Relaxed structures from a DFT study of these cases:
- a 2-atom Zn cluster on α-cristobalite SiO2(101) with 4.9 F per nm²
- a single Zn adatom on α-cristobalite SiO2(101) with 4.9 F per nm²
- a 3-atom Zn cluster on α-cristobalite SiO2(101) with 4.9 F per nm²
- a 4-atom Zn cluster on α-cristobalite SiO2(101) with 4.9 F per nm²
- a 5-atom Zn cluster on α-cristobalite SiO2(101) with 4.9 F per nm²
- a 6-atom Zn cluster on α-cristobalite SiO2(101) with 4.9 F per nm²

They can include metastable forms and reference structures, such as a clean host or a free molecule. Learned potentials proposed many of the starting structures, and made any amorphous part.

A slab (F8H8O56Si32Zn6), relaxed in r2SCAN+rVV10 with the first 40 atoms held:
110
Lattice="12.8567 0 0 -2.0524 12.6918 0 0 0 26.7" pbc="T T F"
H 7.08 2.814 2
H 3.353 5.987 2
H -0.375 9.16 2
H 8.755 12.333 2
H 1.73 0.184 2.474
H 10.859 3.357 2.474
H 7.132 6.53 2.474
H 3.405 9.703 2.474
O 5.86 1.102 3.332
O 2.133 4.275 3.332
O 11.262 7.448 3.332
O 7.535 10.621 3.332
Si 6.589 2.542 3.355
Si 2.862 5.715 3.355
Si -0.866 8.888 3.355
Si 8.264 12.061 3.355
Si 2.254 0.294 3.843
O 9.267 0.518 3.774
Si 11.383 3.467 3.843
O 5.539 3.691 3.774
Si 7.656 6.64 3.843
O 1.812 6.864 3.774
Si 3.929 9.813 3.843
O 10.941 10.037 3.774
O 0 2.816 3.898
O 9.129 5.989 3.898
O 5.402 9.162 3.898
O 1.675 12.335 3.898
Si 5.232 0.017 4.345
O 2.383 1.84 4.29
Si 1.505 3.19 4.345
O 11.512 5.013 4.29
Si 10.634 6.363 4.345
O 7.785 8.186 4.29
Si 6.907 9.536 4.345
O 4.058 11.359 4.29
O 7.806 2.578 4.414
O 4.078 5.75 4.414
O 0.351 8.923 4.414
O 9.48 12.096 4.414
Si 9.105 1.72 4.846
Si 5.377 4.892 4.845
Si 1.649 8.065 4.845
Si 10.778 11.238 4.846
O 10.409 2.674 4.865
O 6.68 5.846 4.865
O 2.953 9.019 4.866
O -0.774 12.193 4.866
O 5.262 0.645 5.834
O 1.538 3.818 5.833
O 10.664 6.991 5.834
O 6.93 10.164 5.834
O 8.909 1.13 6.333
O 5.173 4.297 6.33
O 1.444 7.472 6.33
O 10.573 10.65 6.333
Si 4.696 0.362 7.317
O 0.226 2.095 7.29
Si 0.967 3.533 7.313
O 9.347 5.277 7.298
Si 10.093 6.711 7.317
O 5.623 8.453 7.312
Si 6.372 9.886 7.322
O 1.901 11.618 7.301
O 3.648 1.521 7.721
O -0.082 4.688 7.719
O 9.049 7.867 7.725
O 5.331 11.046 7.736
Si 9.496 1.287 7.832
Si 5.772 4.45 7.825
Si 2.045 7.621 7.824
Si -1.681 10.787 7.828
O 10.967 0.626 7.923
O 7.24 3.788 7.909
O 3.514 6.96 7.9
O -0.208 10.136 7.893
O 9.648 2.841 8.246
O 5.914 6.003 8.242
O 2.187 9.172 8.249
Si 12.485 0.991 8.299
Si 8.751 4.173 8.309
Si 5.024 7.34 8.31
Si 1.3 10.512 8.307
O -1.543 12.342 8.254
O 5.895 0.394 8.393
O 2.167 3.562 8.391
O 11.301 6.734 8.389
O 7.585 9.913 8.384
O 8.493 0.521 8.825
Si 3.484 2.724 8.785
O 4.777 3.676 8.827
Si -0.243 5.892 8.783
O 1.055 6.839 8.825
Si 8.889 9.065 8.801
O 10.2 9.995 8.826
Si 5.157 12.248 8.802
F 12.568 1.603 9.755
F 8.803 4.765 9.764
F 5.065 7.912 9.773
F 1.345 11.098 9.765
F 3.282 2.127 10.223
F -0.436 5.284 10.218
F 8.685 8.45 10.226
F 4.953 11.658 10.237
Zn 8.507 11.889 11.315
Zn 10.441 1.63 12.114
Zn 10.749 12.56 12.356
Zn 10.887 4.093 12.662
Zn 2.15 1.056 12.862
Zn 0.143 2.66 13.02

A slab (F8H8O56Si32Zn6), relaxed in r2SCAN+rVV10 with the first 40 atoms held:
110
Lattice="12.8567 0 0 -2.0524 12.6918 0 0 0 26.7" pbc="T T F"
H 7.08 2.814 2
H 3.353 5.987 2
H -0.375 9.16 2
H 8.755 12.333 2
H 1.73 0.184 2.474
H 10.859 3.357 2.474
H 7.132 6.53 2.474
H 3.405 9.703 2.474
O 5.86 1.102 3.332
O 2.133 4.275 3.332
O 11.262 7.448 3.332
O 7.535 10.621 3.332
Si 6.589 2.542 3.355
Si 2.862 5.715 3.355
Si -0.866 8.888 3.355
Si 8.264 12.061 3.355
Si 2.254 0.294 3.843
O 9.267 0.518 3.774
Si 11.383 3.467 3.843
O 5.539 3.691 3.774
Si 7.656 6.64 3.843
O 1.812 6.864 3.774
Si 3.929 9.813 3.843
O 10.941 10.037 3.774
O 0 2.816 3.898
O 9.129 5.989 3.898
O 5.402 9.162 3.898
O 1.675 12.335 3.898
Si 5.232 0.017 4.345
O 2.383 1.84 4.29
Si 1.505 3.19 4.345
O 11.512 5.013 4.29
Si 10.634 6.363 4.345
O 7.785 8.186 4.29
Si 6.907 9.536 4.345
O 4.058 11.359 4.29
O 7.806 2.578 4.414
O 4.078 5.75 4.414
O 0.351 8.923 4.414
O 9.48 12.096 4.414
Si 9.105 1.719 4.844
Si 5.375 4.891 4.847
Si 1.648 8.064 4.846
Si 10.777 11.237 4.846
O 10.408 2.675 4.865
O 6.68 5.845 4.866
O 2.953 9.019 4.866
O -0.775 12.191 4.866
O 5.259 0.641 5.837
O 1.542 3.825 5.831
O 10.664 6.997 5.832
O 6.934 10.161 5.835
O 8.914 1.124 6.329
O 5.17 4.298 6.332
O 1.443 7.469 6.331
O 10.57 10.643 6.331
Si 4.697 0.358 7.323
O 0.243 2.09 7.276
Si 0.977 3.531 7.312
O 9.349 5.275 7.282
Si 10.096 6.71 7.315
O 5.633 8.442 7.311
Si 6.372 9.88 7.321
O 1.904 11.613 7.309
O 3.651 1.515 7.733
O -0.079 4.679 7.725
O 9.053 7.867 7.734
O 5.318 11.03 7.731
Si 9.51 1.276 7.824
Si 5.772 4.445 7.827
Si 2.045 7.612 7.825
Si -1.678 10.786 7.823
O 10.986 0.628 7.915
O 7.244 3.786 7.896
O 3.517 6.953 7.896
O -0.209 10.122 7.889
O 9.646 2.834 8.239
O 5.919 5.997 8.249
O 2.189 9.164 8.249
O -1.528 12.34 8.241
Si 12.505 0.993 8.296
Si 8.753 4.171 8.294
Si 5.026 7.333 8.309
Si 1.299 10.502 8.307
O 5.906 0.391 8.391
O 2.178 3.564 8.388
O 11.304 6.729 8.385
O 7.583 9.918 8.388
O 8.518 0.486 8.81
Si 3.487 2.719 8.799
O 4.783 3.669 8.831
Si -0.244 5.883 8.79
O 1.055 6.831 8.827
Si 8.889 9.072 8.801
O 10.194 10.011 8.832
Si 5.163 12.237 8.794
F -0.258 1.602 9.747
F 8.815 4.778 9.746
F 5.062 7.912 9.77
F 1.333 11.079 9.769
F 3.282 2.131 10.236
F -0.449 5.288 10.226
F 8.685 8.476 10.235
F 4.973 11.645 10.233
Zn 8.298 12.285 11.62
Zn 7.399 2.199 11.666
Zn 10.145 2.33 11.683
Zn 11.86 0.978 13.296
Zn 8.61 3.843 13.329
Zn 9.068 1.09 13.543

A slab (F8H8O56Si32Zn6), relaxed in r2SCAN+rVV10 with the first 40 atoms held:
110
Lattice="12.8567 0 0 -2.0524 12.6918 0 0 0 26.7" pbc="T T F"
H 7.08 2.814 2
H 3.353 5.987 2
H -0.375 9.16 2
H 8.755 12.333 2
H 1.73 0.184 2.474
H 10.859 3.357 2.474
H 7.132 6.53 2.474
H 3.405 9.703 2.474
O 5.86 1.102 3.332
O 2.133 4.275 3.332
O 11.262 7.448 3.332
O 7.535 10.621 3.332
Si 6.589 2.542 3.355
Si 2.862 5.715 3.355
Si -0.866 8.888 3.355
Si 8.264 12.061 3.355
Si 2.254 0.294 3.843
O 9.267 0.518 3.774
Si 11.383 3.467 3.843
O 5.539 3.691 3.774
Si 7.656 6.64 3.843
O 1.812 6.864 3.774
Si 3.929 9.813 3.843
O 10.941 10.037 3.774
O 0 2.816 3.898
O 9.129 5.989 3.898
O 5.402 9.162 3.898
O 1.675 12.335 3.898
Si 5.232 0.017 4.345
O 2.383 1.84 4.29
Si 1.505 3.19 4.345
O 11.512 5.013 4.29
Si 10.634 6.363 4.345
O 7.785 8.186 4.29
Si 6.907 9.536 4.345
O 4.058 11.359 4.29
O 7.806 2.578 4.414
O 4.078 5.75 4.414
O 0.351 8.923 4.414
O 9.48 12.096 4.414
Si 9.104 1.719 4.845
Si 5.377 4.892 4.848
Si 1.649 8.065 4.845
Si 10.778 11.238 4.845
O 10.408 2.673 4.866
O 6.68 5.848 4.865
O 2.953 9.019 4.866
O -0.774 12.192 4.866
O 5.273 0.642 5.833
O 1.53 3.818 5.835
O 10.666 6.999 5.83
O 6.934 10.17 5.832
O 8.898 1.123 6.329
O 5.184 4.303 6.338
O 1.44 7.474 6.331
O 10.573 10.646 6.331
Si 4.7 0.37 7.314
O 0.223 2.11 7.318
Si 0.968 3.543 7.322
O 9.358 5.279 7.288
Si 10.098 6.716 7.313
O 5.622 8.457 7.295
Si 6.369 9.892 7.317
O 1.894 11.632 7.309
O 3.657 1.541 7.69
O -0.072 4.705 7.733
O 9.05 7.871 7.724
O 5.326 11.051 7.731
Si 9.501 1.279 7.822
Si 5.778 4.46 7.836
Si 2.04 7.633 7.824
Si -1.684 10.798 7.825
O 10.969 0.615 7.9
O 7.251 3.811 7.932
O 3.509 6.971 7.899
O -0.213 10.138 7.9
O 9.651 2.833 8.231
O 2.189 9.186 8.24
O -1.539 12.351 8.244
Si 12.477 0.994 8.313
Si 8.773 4.176 8.309
O 5.905 6.016 8.252
Si 5.018 7.356 8.303
Si 1.295 10.521 8.31
O 5.9 0.405 8.391
O 2.181 3.578 8.386
O 11.302 6.749 8.386
O 7.576 9.918 8.386
O 8.512 0.508 8.831
Si 3.488 2.725 8.776
O 4.789 3.67 8.834
Si -0.244 5.909 8.796
O 1.049 6.864 8.832
Si 8.886 9.073 8.792
O 10.184 10.022 8.829
Si 5.16 12.254 8.798
F 12.521 1.566 9.777
F 8.88 4.769 9.76
F 5.067 7.962 9.755
F 1.341 11.096 9.771
F 3.28 2.076 10.189
F -0.451 5.318 10.232
F 8.683 8.48 10.227
F 4.958 11.659 10.233
Zn 3.227 5.737 11.489
Zn 6.428 2.739 11.673
Zn 6.192 5.451 11.795
Zn 4.256 3.714 12.73
Zn 1.656 4.059 12.806
Zn 3.247 5.78 14.011

A slab (F8H8O56Si32Zn6), relaxed in PBEsol with the first 40 atoms held:
110
Lattice="12.8567 0 0 -2.0524 12.6918 0 0 0 26.7" pbc="T T F"
H 7.08 2.814 2
H 3.353 5.987 2
H -0.375 9.16 2
H 8.755 12.333 2
H 1.73 0.184 2.474
H 10.859 3.357 2.474
H 7.132 6.53 2.474
H 3.405 9.703 2.474
O 5.86 1.102 3.332
O 2.133 4.275 3.332
O 11.262 7.448 3.332
O 7.535 10.621 3.332
Si 6.589 2.542 3.355
Si 2.862 5.715 3.355
Si -0.866 8.888 3.355
Si 8.264 12.061 3.355
Si 2.254 0.294 3.843
O 9.267 0.518 3.774
Si 11.383 3.467 3.843
O 5.539 3.691 3.774
Si 7.656 6.64 3.843
O 1.812 6.864 3.774
Si 3.929 9.813 3.843
O 10.941 10.037 3.774
O 0 2.816 3.898
O 9.129 5.989 3.898
O 5.402 9.162 3.898
O 1.675 12.335 3.898
Si 5.232 0.017 4.345
O 2.383 1.84 4.29
Si 1.505 3.19 4.345
O 11.512 5.013 4.29
Si 10.634 6.363 4.345
O 7.785 8.186 4.29
Si 6.907 9.536 4.345
O 4.058 11.359 4.29
O 7.806 2.578 4.414
O 4.078 5.75 4.414
O 0.351 8.923 4.414
O 9.48 12.096 4.414
Si 9.107 1.718 4.858
O 10.414 2.675 4.883
Si 5.379 4.891 4.858
O 6.686 5.848 4.882
Si 1.652 8.064 4.858
O 2.959 9.022 4.882
Si 10.781 11.237 4.859
O -0.768 12.194 4.882
O 5.26 0.634 5.848
O 1.535 3.814 5.846
O 10.664 6.987 5.845
O 6.937 10.161 5.845
O 8.901 1.131 6.354
O 5.175 4.302 6.354
O 1.45 7.479 6.355
O 10.581 10.651 6.356
Si 0.984 3.547 7.346
Si 10.114 6.721 7.346
Si 6.387 9.896 7.346
Si 4.714 0.377 7.351
O 0.243 2.106 7.358
O 9.363 5.285 7.36
O 5.633 8.462 7.357
O 1.91 11.634 7.384
O 3.668 1.547 7.751
O -0.071 4.706 7.753
O 9.065 7.887 7.752
O 5.34 11.064 7.75
O 10.986 0.608 7.922
Si 9.517 1.285 7.851
O 7.256 3.777 7.927
Si 5.789 4.46 7.851
O 3.531 6.95 7.927
Si 2.061 7.625 7.855
O -0.199 10.125 7.936
Si -1.669 10.803 7.857
O 9.675 2.839 8.284
O 5.951 6.014 8.279
O 2.218 9.18 8.29
O -1.508 12.356 8.293
O 5.93 0.437 8.419
Si 12.492 0.996 8.361
O 2.198 3.605 8.418
Si 8.762 4.168 8.361
O 11.326 6.772 8.418
Si 5.037 7.343 8.359
O 7.597 9.947 8.419
Si 1.307 10.509 8.373
Si 3.504 2.746 8.83
Si -0.228 5.907 8.831
Si 8.902 9.085 8.833
Si 5.181 12.263 8.829
O 8.538 0.518 8.882
O 4.807 3.696 8.882
O 1.08 6.851 8.877
O 10.205 10.035 8.882
F 12.517 1.562 9.836
F 8.791 4.724 9.839
F 5.073 7.898 9.837
F 1.337 11.058 9.86
F 3.294 2.149 10.273
F -0.444 5.313 10.273
F 8.685 8.488 10.273
F 4.963 11.671 10.273
Zn 2.094 8.236 12.073
Zn 10.888 11.34 12.234
Zn -0.194 9.459 12.364
Zn 4.836 0.221 13.032
Zn 0.248 12.349 13.081
Zn 2.326 10.416 13.401

A slab (F8H8O56Si32Zn6), relaxed in rev-vdW-DF2 with the first 40 atoms held:
110
Lattice="12.8567 0 0 -2.0524 12.6918 0 0 0 26.7" pbc="T T F"
H 7.08 2.814 2
H 3.353 5.987 2
H -0.375 9.16 2
H 8.755 12.333 2
H 1.73 0.184 2.474
H 10.859 3.357 2.474
H 7.132 6.53 2.474
H 3.405 9.703 2.474
O 5.86 1.102 3.332
O 2.133 4.275 3.332
O 11.262 7.448 3.332
O 7.535 10.621 3.332
Si 6.589 2.542 3.355
Si 2.862 5.715 3.355
Si -0.866 8.888 3.355
Si 8.264 12.061 3.355
Si 2.254 0.294 3.843
O 9.267 0.518 3.774
Si 11.383 3.467 3.843
O 5.539 3.691 3.774
Si 7.656 6.64 3.843
O 1.812 6.864 3.774
Si 3.929 9.813 3.843
O 10.941 10.037 3.774
O 0 2.816 3.898
O 9.129 5.989 3.898
O 5.402 9.162 3.898
O 1.675 12.335 3.898
Si 5.232 0.017 4.345
O 2.383 1.84 4.29
Si 1.505 3.19 4.345
O 11.512 5.013 4.29
Si 10.634 6.363 4.345
O 7.785 8.186 4.29
Si 6.907 9.536 4.345
O 4.058 11.359 4.29
O 7.806 2.578 4.414
O 4.078 5.75 4.414
O 0.351 8.923 4.414
O 9.48 12.096 4.414
Si 9.105 1.715 4.865
O 10.416 2.674 4.892
Si 5.377 4.888 4.865
O 6.688 5.847 4.892
Si 1.651 8.061 4.864
O 2.961 9.022 4.892
Si 10.78 11.235 4.864
O -0.765 12.193 4.893
O 5.262 0.651 5.846
O 1.532 3.827 5.844
O 10.662 6.997 5.846
O 6.941 10.173 5.843
O 8.893 1.112 6.358
O 5.165 4.285 6.357
O 1.441 7.459 6.357
O 10.568 10.633 6.357
Si 4.693 0.376 7.341
O 0.233 2.091 7.326
Si 0.961 3.546 7.337
O 9.354 5.267 7.33
Si 10.091 6.717 7.339
O 5.626 8.443 7.318
Si 6.367 9.891 7.335
O 1.897 11.621 7.334
O 3.633 1.537 7.745
O -0.109 4.698 7.742
O 9.025 7.874 7.74
O 5.303 11.052 7.732
O 10.985 0.576 7.924
Si 9.512 1.259 7.859
O 7.253 3.746 7.924
Si 5.785 4.436 7.857
O 3.531 6.924 7.928
Si 2.058 7.604 7.858
O -0.202 10.095 7.929
Si -1.674 10.778 7.858
Si 12.495 0.98 8.348
O 9.681 2.819 8.28
Si 8.764 4.151 8.347
O 5.96 5.997 8.272
Si 5.044 7.329 8.342
O 2.227 9.167 8.278
Si 1.311 10.498 8.342
O -1.5 12.337 8.288
O 5.9 0.423 8.429
O 2.171 3.607 8.418
O 11.296 6.77 8.426
O 7.569 9.941 8.426
Si 3.475 2.738 8.831
Si -0.256 5.897 8.832
Si 8.873 9.069 8.834
Si 5.154 12.242 8.83
O 8.52 0.492 8.884
O 4.79 3.677 8.886
O 1.061 6.835 8.874
O 10.189 10.008 8.877
F 12.534 1.576 9.816
F 8.799 4.733 9.821
F 5.097 7.918 9.813
F 1.353 11.083 9.821
F 3.249 2.132 10.273
F -0.469 5.291 10.275
F 8.658 8.457 10.273
F 4.94 11.619 10.267
Zn 2.241 8.157 11.993
Zn 10.648 11.374 12.108
Zn -0.3 9.346 12.215
Zn 4.983 0.249 12.726
Zn 0.183 12.496 12.911
Zn 2.249 10.413 13.54

A slab (F8H8O56Si32Zn6), relaxed in PBEsol with the first 40 atoms held:
110
Lattice="12.8567 0 0 -2.0524 12.6918 0 0 0 26.7" pbc="T T F"
H 7.08 2.814 2
H 3.353 5.987 2
H -0.375 9.16 2
H 8.755 12.333 2
H 1.73 0.184 2.474
H 10.859 3.357 2.474
H 7.132 6.53 2.474
H 3.405 9.703 2.474
O 5.86 1.102 3.332
O 2.133 4.275 3.332
O 11.262 7.448 3.332
O 7.535 10.621 3.332
Si 6.589 2.542 3.355
Si 2.862 5.715 3.355
Si -0.866 8.888 3.355
Si 8.264 12.061 3.355
Si 2.254 0.294 3.843
O 9.267 0.518 3.774
Si 11.383 3.467 3.843
O 5.539 3.691 3.774
Si 7.656 6.64 3.843
O 1.812 6.864 3.774
Si 3.929 9.813 3.843
O 10.941 10.037 3.774
O 0 2.816 3.898
O 9.129 5.989 3.898
O 5.402 9.162 3.898
O 1.675 12.335 3.898
Si 5.232 0.017 4.345
O 2.383 1.84 4.29
Si 1.505 3.19 4.345
O 11.512 5.013 4.29
Si 10.634 6.363 4.345
O 7.785 8.186 4.29
Si 6.907 9.536 4.345
O 4.058 11.359 4.29
O 7.806 2.578 4.414
O 4.078 5.75 4.414
O 0.351 8.923 4.414
O 9.48 12.096 4.414
Si 9.107 1.718 4.859
O 10.414 2.676 4.882
Si 5.379 4.891 4.859
O 6.686 5.848 4.882
Si 1.652 8.064 4.858
O 2.959 9.021 4.882
Si 10.781 11.237 4.858
O -0.768 12.194 4.882
O 5.261 0.638 5.847
O 1.538 3.815 5.845
O 10.663 6.985 5.847
O 6.936 10.158 5.846
O 8.908 1.134 6.357
O 5.176 4.304 6.355
O 1.447 7.476 6.354
O 10.576 10.65 6.355
Si 4.71 0.371 7.347
O 0.235 2.105 7.344
Si 0.984 3.542 7.343
Si 10.11 6.718 7.346
Si 6.384 9.892 7.346
O 9.357 5.283 7.354
O 5.634 8.456 7.359
O 1.908 11.627 7.361
O 5.335 11.057 7.75
O 3.662 1.537 7.753
O -0.069 4.704 7.751
O 9.064 7.885 7.755
O 10.984 0.611 7.937
Si 9.514 1.286 7.858
O 7.252 3.779 7.934
Si 5.783 4.457 7.856
O 3.526 6.95 7.927
Si 2.057 7.628 7.853
O -0.2 10.122 7.925
Si -1.669 10.801 7.853
O 9.67 2.841 8.291
O 5.943 6.011 8.286
O 2.215 9.18 8.288
O -1.508 12.355 8.284
O 5.922 0.423 8.419
Si 12.495 0.996 8.358
O 2.191 3.592 8.42
Si 8.758 4.17 8.364
O 11.322 6.763 8.419
Si 5.032 7.342 8.363
O 7.598 9.944 8.418
Si 1.305 10.512 8.363
Si 3.499 2.735 8.833
Si -0.228 5.904 8.829
Si 8.902 9.085 8.834
Si 5.175 12.254 8.832
O 8.531 0.511 8.878
O 4.797 3.691 8.88
O 1.075 6.855 8.877
O 10.207 10.032 8.881
F 12.547 1.573 9.829
F 8.8 4.744 9.836
F 5.06 7.901 9.84
F 1.333 11.071 9.84
F 3.287 2.143 10.276
F -0.439 5.31 10.272
F 8.69 8.488 10.276
F 4.962 11.654 10.273
Zn 7.382 2.156 12.097
Zn 8.285 12.246 12.053
Zn 10.133 2.299 12.151
Zn 11.801 0.914 13.805
Zn 8.569 3.751 13.847
Zn 9.021 1.01 13.967

A slab (F8H8O56Si32Zn6), relaxed in rev-vdW-DF2 with the first 40 atoms held:
110
Lattice="12.8567 0 0 -2.0524 12.6918 0 0 0 26.7" pbc="T T F"
H 7.08 2.814 2
H 3.353 5.987 2
H -0.375 9.16 2
H 8.755 12.333 2
H 1.73 0.184 2.474
H 10.859 3.357 2.474
H 7.132 6.53 2.474
H 3.405 9.703 2.474
O 5.86 1.102 3.332
O 2.133 4.275 3.332
O 11.262 7.448 3.332
O 7.535 10.621 3.332
Si 6.589 2.542 3.355
Si 2.862 5.715 3.355
Si -0.866 8.888 3.355
Si 8.264 12.061 3.355
Si 2.254 0.294 3.843
O 9.267 0.518 3.774
Si 11.383 3.467 3.843
O 5.539 3.691 3.774
Si 7.656 6.64 3.843
O 1.812 6.864 3.774
Si 3.929 9.813 3.843
O 10.941 10.037 3.774
O 0 2.816 3.898
O 9.129 5.989 3.898
O 5.402 9.162 3.898
O 1.675 12.335 3.898
Si 5.232 0.017 4.345
O 2.383 1.84 4.29
Si 1.505 3.19 4.345
O 11.512 5.013 4.29
Si 10.634 6.363 4.345
O 7.785 8.186 4.29
Si 6.907 9.536 4.345
O 4.058 11.359 4.29
O 7.806 2.578 4.414
O 4.078 5.75 4.414
O 0.351 8.923 4.414
O 9.48 12.096 4.414
Si 9.106 1.716 4.864
O 10.417 2.675 4.893
Si 5.378 4.888 4.865
O 6.688 5.848 4.892
Si 1.65 8.061 4.864
O 2.961 9.021 4.892
Si 10.78 11.234 4.864
O -0.766 12.193 4.892
O 5.259 0.652 5.845
O 1.538 3.829 5.844
O 10.666 7.001 5.844
O 6.938 10.168 5.846
O 8.895 1.114 6.357
O 5.162 4.285 6.356
O 1.437 7.458 6.356
O 10.564 10.63 6.356
Si 4.69 0.369 7.339
O 0.23 2.09 7.311
Si 0.965 3.541 7.335
O 9.352 5.268 7.31
Si 10.092 6.716 7.335
O 5.625 8.44 7.33
Si 6.367 9.887 7.339
O 1.901 11.611 7.33
O 3.627 1.527 7.747
O -0.102 4.694 7.743
O 9.031 7.874 7.743
O 5.304 11.047 7.739
O 10.985 0.584 7.933
Si 9.512 1.264 7.859
O 7.25 3.747 7.921
Si 5.779 4.433 7.857
O 3.524 6.919 7.926
Si 2.054 7.604 7.857
O -0.201 10.091 7.92
Si -1.673 10.775 7.856
Si 12.502 0.98 8.338
O 9.678 2.826 8.28
Si 8.761 4.158 8.334
O 5.952 5.993 8.28
Si 5.035 7.325 8.348
O 2.223 9.163 8.283
Si 1.308 10.496 8.346
O -1.499 12.335 8.276
O 5.897 0.422 8.424
O 2.168 3.591 8.426
O 11.296 6.761 8.424
O 7.573 9.938 8.426
Si 3.474 2.724 8.837
Si -0.254 5.893 8.832
Si 8.878 9.069 8.837
Si 5.149 12.244 8.829
O 8.517 0.492 8.876
O 4.786 3.67 8.883
O 1.06 6.836 8.88
O 10.195 10.008 8.883
F 12.569 1.58 9.805
F 8.804 4.767 9.799
F 5.072 7.906 9.822
F 1.341 11.079 9.82
F 3.26 2.12 10.281
F -0.468 5.287 10.276
F 8.665 8.456 10.277
F 4.935 11.627 10.269
Zn 7.188 2.254 11.926
Zn 8.286 12.157 11.877
Zn 10.089 2.355 11.986
Zn 11.858 0.965 13.748
Zn 8.516 3.904 13.8
Zn 8.914 0.992 13.853
